DFT results

Q: What does DFT-r2SCAN give for HoCe₆O₁₂ (R3̄)?
A: The volumetric mass density is 6.88 g/cm3 and the signed distance to the hull of all other phases (positive above) is 2 meV atom⁻¹.

Q: What does DFT-r2SCAN give for Rh₃YAs₂ (C2/m)?
A: The volumetric mass density is 9.08 g/cm3, the signed distance to the hull of all other phases (positive above) is 2 meV atom⁻¹, the energy of cohesion is 5.29 eV/atom and the total density of states (TDOS) at EF is 0.28 per eV per atom.

Task: estimate the DFT-r2SCAN result for HfFeSi (Pnma).
Answer: volumetric mass density 9.75 g/cm3, signed distance to the hull of all other phases (positive above) -60 meV atom⁻¹, energy of cohesion 5.92 eV/atom and total density of states (TDOS) at EF 0.21 per eV per atom

Q: What does DFT-r2SCAN give for BeInAlTe4 (I-4)?
A: The volumetric mass density is 5.08 g/cm3, the signed distance to the hull of all other phases (positive above) is -1 meV atom⁻¹ and the energy of cohesion is 3.19 eV/atom.

Q: What does r2SCAN+rVV10 give for In₃AuO₆ (P1̄)?
A: The volumetric mass density is 8.65 g/cm3, the signed distance to the hull of all other phases (positive above) is 18 meV atom⁻¹ and the energy of cohesion is 4.35 eV/atom.

Q: What does r2SCAN+rVV10 give for HgSbAs (R3m)?
A: The volumetric mass density is 7.66 g/cm3, the signed distance to the hull of all other phases (positive above) is 75 meV atom⁻¹, the energy of cohesion is 2.13 eV/atom and the total density of states (TDOS) at EF is 0.18 per eV per atom.

Q: What does DFT-r2SCAN give for CdPd₃Sr₃ (Cmcm)?
A: The volumetric mass density is 6.30 g/cm3, the signed distance to the hull of all other phases (positive above) is 0 meV atom⁻¹, the energy of cohesion is 3.29 eV/atom and the total density of states (TDOS) at EF is 0.42 per eV per atom.

Task: estimate the DFT-r2SCAN result for K3Tl(TeO3)2 (P-3).
Answer: volumetric mass density 4.55 g/cm3, signed distance to the hull of all other phases (positive above) 24 meV atom⁻¹ and energy of cohesion 3.64 eV/atom

Task: estimate the DFT-HSE06 result for Ho₂GeCl₂ (P3̄m1).
Answer: volumetric mass density 5.50 g/cm3 and signed distance to the hull of all other phases (positive above) -10 meV atom⁻¹

Task: estimate the r2SCAN+U+rVV10 result for Ni₂TeO₃Cl₂ (P2₁/m).
Answer: volumetric mass density 4.69 g/cm3 and signed distance to the hull of all other phases (positive above) 18 meV atom⁻¹

Task: estimate the r2SCAN+U result for beta-MnNaO₂.
Answer: volumetric mass density 4.23 g/cm3 and signed distance to the hull of all other phases (positive above) -65 meV atom⁻¹
Experimentally, MnNaO2 (Pmmn) has a density of 4.2 g/cm³ (β).

Q: What does DFT-r2SCAN give for ZnNa₂SiO₄ (Pc)?
A: The volumetric mass density is 3.39 g/cm3, the signed distance to the hull of all other phases (positive above) is -19 meV atom⁻¹ and the energy of cohesion is 4.79 eV/atom.
Experimentally, it has a density of 3.4 g/cm³ (single crystal).

Q: What does DFT-r2SCAN give for Ba4MgSi2N6 (Fddd)?
A: The volumetric mass density is 5.18 g/cm3, the signed distance to the hull of all other phases (positive above) is -13 meV atom⁻¹ and the energy of cohesion is 4.84 eV/atom.

Task: estimate the DFT-r2SCAN result for ZnErRbSe₃ (Cmcm).
Answer: volumetric mass density 5.40 g/cm3 and signed distance to the hull of all other phases (positive above) -11 meV atom⁻¹

Task: estimate the DFT-r2SCAN result for Ga₂Ag₃Na (P6/mmm).
Answer: volumetric mass density 6.86 g/cm3, signed distance to the hull of all other phases (positive above) 37 meV atom⁻¹, energy of cohesion 2.64 eV/atom and total density of states (TDOS) at EF 0.26 per eV per atom

Q: What does DFT-r2SCAN give for wurtz-stannite MgCu₂SiS₄?
A: The volumetric mass density is 3.44 g/cm3, the signed distance to the hull of all other phases (positive above) is 1 meV atom⁻¹ and the energy of cohesion is 4.09 eV/atom.
When it is measured, the density is 3.392 g/cm³ (orthorhombic, from X-ray cell).

Q: What does DFT-r2SCAN give for Sn₂Zn₂Sb₃P (C2)?
A: The volumetric mass density is 5.46 g/cm3, the signed distance to the hull of all other phases (positive above) is 22 meV atom⁻¹ and the energy of cohesion is 2.67 eV/atom.

Task: estimate the DFT-r2SCAN result for D022 Ni₃Ta (I4/mmm).
Answer: volumetric mass density 12.35 g/cm3, signed distance to the hull of all other phases (positive above) -73 meV atom⁻¹, energy of cohesion 5.82 eV/atom and total density of states (TDOS) at EF 0.36 per eV per atom

Q: What does DFT-r2SCAN give for Zr₂Y₃N₄ (C2/m)?
A: The volumetric mass density is 6.09 g/cm3, the signed distance to the hull of all other phases (positive above) is 42 meV atom⁻¹, the energy of cohesion is 6.50 eV/atom and the total density of states (TDOS) at EF is 0.29 per eV per atom.

Q: What does DFT-r2SCAN give for cubic Laves phase Mg₂La?
A: The volumetric mass density is 3.66 g/cm3, the signed distance to the hull of all other phases (positive above) is -6 meV atom⁻¹ and the total density of states (TDOS) at EF is 0.74 per eV per atom.
When Mg2La (Fd-3m) is measured, the density is 3.677 g/cm³.

Task: estimate the DFT-r2SCAN result for AlCoFe₄ (P4/mmm).
Answer: volumetric mass density 7.21 g/cm3, signed distance to the hull of all other phases (positive above) 74 meV atom⁻¹, energy of cohesion 4.63 eV/atom and total density of states (TDOS) at EF 0.59 per eV per atom

Task: estimate the r2SCAN+rVV10 result for CdMg₂SeS₂ (Cmc2₁).
Answer: volumetric mass density 3.45 g/cm3, signed distance to the hull of all other phases (positive above) 59 meV atom⁻¹ and energy of cohesion 3.62 eV/atom

Task: estimate the r2SCAN+rVV10 result for Sn₃Bi₂Te₂S₄ (R3̄m).
Answer: volumetric mass density 6.32 g/cm3, signed distance to the hull of all other phases (positive above) 55 meV atom⁻¹ and energy of cohesion 3.37 eV/atom

Task: estimate the DFT-r2SCAN result for Bi2O2S (Pnnm).
Answer: volumetric mass density 8.87 g/cm3, signed distance to the hull of all other phases (positive above) -29 meV atom⁻¹ and energy of cohesion 3.68 eV/atom